DFT results

We ran r²SCAN+rVV10 on orthorhombic C₁₃H₁₄Cl₂CoN₂ (Imm2, #44) and found that its field gradient Vzz (N) is -5.58 ×10²¹ V/m², its field gradient's asymmetry (N) is 0.42, its quadrupole coupling size (N) is 2.76 MHz, its highest NQR line (N) is 2.36 MHz, its field gradient Vzz (Co) is -3.28 ×10²¹ V/m² and its field gradient's asymmetry (Co) is 0.38.
When triclinic GeRb₄SiTe₆ (P1, #1) is calculated with r²SCAN+rVV10, the electrons per atom (filled shells, Rb 4p) is 6.0, the band centre from the valence band top (filled shells, Rb 4p) is -10.80 eV, the electrons per atom (filled shells, Ge 4s) is 1.4, the band centre from the valence band top (filled shells, Ge 4s) is -9.05 eV, the electrons per atom (filled shells, Ge 4p) is 2.5 and the electrons per atom (filled shells, Si 3p) is 2.5.